DFT results

| Compound | System | Functional | Remark | Result |
|---|---|---|---|---|
| O vacancy holding two H in amorphous In-Ga oxide (In:Ga = 1:1) | mean over sites | HISS | a learned potential made the glass; not checked against measurements; a larger cell would probably lower r2SCAN's barrier at some sites | lowest single-hop barrier (charge 0, from two H on metals to H2) 1.73 eV |
| interstitial H₂ in an amorphous In–Ga–Zn oxide with atomic ratio In:Ga:Zn = 3:1:2 | mean over sites beside voids | HISS | a learned potential made the glass; not checked against measurements | lowest single-hop barrier (charge 0, from H2 to one H on metal and a hydroxyl) 0.66 eV; lowest single-hop barrier (charge 0, H2 moves to another place) 0.94 eV |
| an O vacancy holding two H in amorphous In-Zn oxide (In:Zn = 1:5) | mean over sites | r2SCAN | a learned potential made the glass; not checked against measurements; in r2SCAN it would probably ionise first at some sites | lowest single-hop barrier (charge 0, H moves among the metals) 0.88 eV |
| interstitial hydrogen in amorphous In₂O₃ | mean over 18 sites with 3 In around the hydroxyl's O | HSE06 | a learned potential made the glass; not checked against measurements | lowest single-hop barrier (charge +1, the proton moves to another O) 0.60 eV |
| H interstitial in 2:3:1 (In:Ga:Zn) amorphous In-Ga-Zn oxide | mean over sites | HSE06 | a learned potential made the glass; not checked against measurements | lowest single-hop barrier (charge +1, the proton moves to another O) 0.64 eV |
| interstitial hydrogen in amorphous Ga₂O₃ | mean over 4 sites with 3 Ga around the hydroxyl's O | HSE06 | a learned potential made the glass; not checked against measurements | lowest single-hop barrier (charge +1, the proton moves to another O) 0.60 eV |
| an O vacancy holding two H in amorphous In-Ga-Zn oxide (In:Ga:Zn = 10:1:1) | mean over sites | r2SCAN | a learned potential made the glass; not checked against measurements; in r2SCAN it would probably ionise first at some sites | lowest single-hop barrier (charge 0, H moves among the metals) 0.97 eV |
| H-occupied O vacancy in amorphous In-Ga oxide with In:Ga = 1:2 | mean over 4 sites with 1 In + 2 Ga around the site | HSE06 | a learned potential made the glass; not checked against measurements | lowest single-hop barrier (charge +1, H moves among the metals) 1.00 eV |